Task: estimate the PBEsol+DMFT result for TiNbF₆ [No. 225].
Answer: largest lasting magnetic moment of any d shell in the paramagnetic regime 1.887 μB and largest instantaneous d-electron local moment 2.044 μB

Task: estimate the WC result for Te substituting for As in Co3AsO8 [R-3m] (1 in 4).
Answer: DOS near E_F (about ±0.4 eV) 0.710 states/eV per atom, spin polarisation near the Fermi level -43.00 %, total magnetic moment per cell 6.233 μB and maximum spin magnetic moment on a single atom 0.455 μB

Task: estimate the DFT-HSE06 result for a neutral vacancy on the B sublattice (site 1 of 2) in Ga₂BP₃ [No. 156] (48-atom cell).
Answer: calculated ε(lowest unoccupied) − ε(highest occupied) 0.000 eV and maximum spin magnetic moment on a single atom 0.137 μB

Q: What does DFT-r2SCAN give for the (010) surface of Mg₃In₂Ga [No. 65] (13.6 Å film) (remark: doubtful)?
A: The DOS near E_F (about ±0.2 eV) is 0.358 states/eV per atom.

Task: estimate the DFT-HSE06 result for MgCdCoAs₂O₈ [No. 1] (remark: doubtful: it includes the strain energy of another functional's geometry).
Answer: energy relative to the composition-weighted average of Mg₂CoAs₂O₈ and Cd₂CoAs₂O₈ in their P1̄ forms -2.306 meV atom⁻¹

Q: What does DFT-r2SCAN give for F substituting for O in LaRu4Cu3O12 [Im-3] (1 in 24)?
A: The energy of substitution is -0.49 eV.

Q: What does DFT-r2SCAN give for CaCdZn₂ [No. 11]?
A: The calculated E_gap is 0.00 eV.

Task: estimate the rMS-RPBEl result for a (10-10) film of LaPtPdIn (about 8 Å thick).
Answer: electron work function 3.25 eV

Q: What does PBEsol+DMFT give for Ca₂MgNi₄Sb₃ [No. 115]?
A: The largest lasting magnetic moment of any d shell in the paramagnetic regime is 0.088 μB and the largest instantaneous d-electron local moment is 0.936 μB.

Task: estimate the SOGGA result for RhCo [P-3m1].
Answer: net spin moment 0.88 μ_B/atom

Task: estimate the DFT-PBEsol result for TiMnRuSn [No. 216] (remark: without LO-TO splitting).
Answer: highest Γ-point phonon frequency 241 cm^-1

Q: What does DFT-r2SCAN give for the (110) surface of Sc2HfIn3 [P4/mmm] (8.9 Å film)?
A: The surface formation energy is 1.13 J m-2.